TiPt₄Cu (F4̄3m) was studied in DFT-PBEsol, where its cell volume per atom equals 16 A^3/atom.
ordered Sn₀.₅Ge₀.₅O₂ (Cmmm) ((100)-plane biaxial strain: -2.4%) was studied in mBEEF, where its cell volume per atom equals 10 A^3/atom.
Within DFT-PBEsol, ordered Sn₀.₃₇₅Ge₀.₂₅Si₀.₃₇₅ (P3m1) (pressure: 2 GPa) is found to have a cell volume per atom of 25 A^3/atom.
Within EAM (force field), TiWMoCo (Imm2) (-0.5% [010] uniaxial strain) is found to have a cell volume per atom of 15 A^3/atom.
Within DFT-PBEsol, TiIrCoCu (F4̄3m) is found to have a cell volume per atom of 13 A^3/atom.
Within DFT-r2SCAN, PtZn₇ (Fm3̄m) ((110)-plane biaxial strain: +1.5%) (remark: doubtful: the k-mesh, or the interpolation on it, may be too coarse) is found to have a cell volume per atom of 14 A^3/atom.
Ti₄CrS₄ (I4/m) was studied in optPBE-vdW, where its cell volume per atom equals 16 A^3/atom.
Within DFT-HSE06, ordered In₀.₄Al₀.₆As₀.₆Sb₀.₄ (Imm2) ((001)-plane biaxial strain: +1%) is found to have a cell volume per atom of 28 A^3/atom.
Ag₈Ni (I4/mmm) ((001)-plane biaxial strain: +1.5%) was studied in EAM (force field), where its cell volume per atom equals 17 A^3/atom.
Within SevenNet-l3i5 (machine-learned potential), CuGePSe (R3m) ((101̄0)-plane biaxial strain: +0.75%) is found to have a cell volume per atom of 21 A^3/atom.
HfCuPb (Pnma) (-1% biaxial strain in the (100) plane) was studied in DFT-r2SCAN, where its cell volume per atom equals 19 A^3/atom.
Within DFT-PBEsol, ordered Ti₃Al₀.₅Ga₀.₅N (Amm2) is found to have a cell volume per atom of 13 A^3/atom.